CH3CH2I* → C2H5* + I* on Mo(110) precovered with 4.5 N(CH3)2/nm², 1.12 nm² cell
functional: rev-vdW-DF2
remark: this method missed its lab check on clean surfaces' barriers; the layer rearranges into a higher form than its reference, and a lower one may exist; the barrier may be too low, as DFT didn't follow the whole path; any barrier to entering the layer is left out
E_TS relative to the gas-phase reactant: -0.53 eV

SiH3N(CH3)2* → N(CH3)2* + SiH3* on the (100) face of CoSi, Co/Si-terminated, with 3.4 CH2CHCH2 nm⁻² preadsorbed, 1.17 nm² cell
functional: rev-vdW-DF2
remark: this method missed its lab check on clean surfaces' barriers; the layer rearranges into a higher form than its reference, and a lower one may exist; only an estimate, as no saddle converged
E_TS relative to the gas-phase reactant: 0.63 eV
ΔE_TS relative to the clean surface (gas-phase reference for both): 1.66 eV

reaction chd* → cyclo[CH2CHCHCHCHCH]* + H* on Ir(111) precovered with 2.5 Me-amd per nm², 1.61 nm² cell, Me-amd: N,N'-dimethylacetamidinate, chd: 1,3-cyclohexadiene
functional: rev-vdW-DF2
remark: this method missed its lab check on clean surfaces' barriers; any barrier to entering the layer is left out
E_TS relative to the gas-phase reactant: -0.90 eV

reaction Rh(EtCp)(cod)* → Rh(EtCp)* + cod* on Rh(111) precovered with 1.3 (EtCp) per nm², 1.57 nm² cell, cod: 1,5-cyclooctadiene
functional: r2SCAN+rVV10//rev-vdW-DF2
remark: the same calculation in rev-vdW-DF2 missed its lab check on clean surfaces' barriers; any barrier to entering the layer is left out; DFT didn't follow the whole path; the slab's lower magnetic state isn't used
E_TS relative to the gas-phase reactant: -0.01 eV

RuCl2(CO)3* → RuCl(CO)3* + Cl* on Ru(0001) precovered with 7.9 NH/nm², 1.02 nm² cell
functional: optB88-vdW//rev-vdW-DF2
remark: the same calculation in rev-vdW-DF2 missed its lab check on clean surfaces' barriers; the barrier may be too high, as the path starts above the reactants' lowest state; the layer rearranges into a higher form than its reference, and a lower one may exist
E_TS relative to the gas-phase reactant: -2.68 eV
ΔE_TS relative to the clean surface (gas-phase reference for both): 2.04 eV

NiCl2(ad) → NiCl(ad) + Cl(ad) on Al/Ni-terminated NiAl(110) precovered with CH3CH(CH2)CH3 at 3.2 × 10¹⁴ cm⁻², 0.94 nm² cell
functional: rev-vdW-DF2
remark: this method missed its lab check on clean surfaces' barriers; any barrier to entering the layer is left out
E_TS relative to the gas-phase reactant: -2.71 eV

the reaction SiH3CH3* → SiH2CH3* + H* on Si-terminated tetragonal WSi2(112) precovered with 16.9 F per nm², 1.24 nm² cell
functional: optB88-vdW//rev-vdW-DF2
remark: the same calculation in rev-vdW-DF2 missed its lab check on clean surfaces' barriers; the layer has a lower arrangement that the search missed; the surface itself rearranges; counts from the reactant's rearranged layer; the top may be too high, as its layer is in a higher form than the reactant's; may include a further rebuilding of the surface
E_TS relative to the gas-phase reactant: 1.42 eV

the reaction MoH2Cp2* → MoH2(cyclo[CCHCHCHCH])(Cp)* + H* on Si-terminated tetragonal MoSi2(112) precovered with 19.4 Mo per nm², 1.65 nm² cell
functional: optB88-vdW//rev-vdW-DF2
remark: the same calculation in rev-vdW-DF2 missed its lab check on clean surfaces' barriers
E_TS relative to the gas-phase reactant: -3.75 eV

SiH2I2(ads) → SiH2I(ads) + I(ads) on Si-terminated RhSi(011), MnP structure with axes b < a < c, at an F precoverage of 10.1 nm⁻², 1.58 nm² cell
functional: RPBE//rev-vdW-DF2
remark: the layer has a lower arrangement that the search missed; the barrier may be too high, as the path starts above the reactants' lowest state; the surface itself rearranges; counts from the reactant's rearranged layer; the top may be too high, as its layer is in a higher form than the reactant's; may include a further rebuilding of the surface
E_TS relative to the gas-phase reactant: 3.99 eV

cleavage of MoO2Cl2* into MoO2Cl* + Cl* on a Mo3Si(110) slab terminated by Si and pre-covered by 7.4 CH3 per nm², 1.35 nm² cell
functional: r2SCAN+rVV10//rev-vdW-DF2
remark: the same calculation in rev-vdW-DF2 missed its lab check on clean surfaces' barriers; the layer has a lower arrangement that the search missed; the saddle has no imaginary mode on a rigid slab; the surface itself rearranges; the layer rearranges into a higher form than its reference, and a lower one may exist
E_TS relative to the gas-phase reactant: -0.80 eV
ΔE_TS relative to the clean surface (gas-phase reference for both): 2.09 eV

the reaction SiH4* → SiH3* + H* on Si-terminated TaSi2(10-12) precovered with 7.9 CH3O per nm², 1.53 nm² cell
functional: RPBE//rev-vdW-DF2
remark: the layer has a lower arrangement that the search missed; the surface itself rearranges; counts from the reactant's rearranged layer; the top may be too high, as its layer is in a higher form than the reactant's; the search may have missed a lower arrangement of the layer; may include a further rebuilding of the surface; any barrier to entering the layer is left out
E_TS relative to the gas-phase reactant: 1.51 eV

the reaction Ti(N(CH3)2)3(Cp)* → Ti(cyclo[CCHCHCHCH])(N(CH3)2)3* + H* on Si-terminated C54-TiSi2(111) precovered with 13.2 H per nm², 1.82 nm² cell
functional: RPBE//rev-vdW-DF2
remark: the layer has a lower arrangement that the search missed; the surface itself rearranges; counts from the reactant's rearranged layer; the top may be too high, as its layer is in a higher form than the reactant's; the search may have missed a lower arrangement of the layer; may include a further rebuilding of the surface
E_TS relative to the gas-phase reactant: 2.92 eV

reaction Al(CH3)2Cl* → Al(CH3)Cl* + CH3* on Al-terminated θ-CuAl2(001) precovered with 2.2 Me-amd per nm², 1.83 nm² cell, Me-amd: N,N'-dimethylacetamidinate
functional: optB88-vdW//rev-vdW-DF2
remark: the same calculation in rev-vdW-DF2 missed its lab check on clean surfaces' barriers; the layer has a lower arrangement that the search missed; the barrier may be too high, as the path starts above the reactants' lowest state; counts from the reactant's rearranged layer; the top may be too high, as its layer is in a higher form than the reactant's
E_TS relative to the gas-phase reactant: -0.54 eV